Computed values

RPBE//r2SCAN+rVV10 predicts that the etch step *Mo + *Cl → MoCl(g) (the Mo is an adatom, and takes Cl from the terrace) on Mo(110) with its terrace covered by 0.9 Cl per nm² (1.12 nm² surface cell) (remark: not checked against measurements; a higher saddle may lie on the way) has an activation energy of 0.56 eV and a reverse activation barrier relative to the adsorbed products of 0.03 eV. scalar-relativistic MP2 predicts that an isolated neutral P–Ag atom pair (lowest electronic state found, relative to the separated-atom limit) (remark: not checked against measurements) has a pair interaction energy at an interatomic distance of 2 Å of -0.977 eV and a pair interaction energy at an interatomic distance of 2.2 Å of -1.479 eV.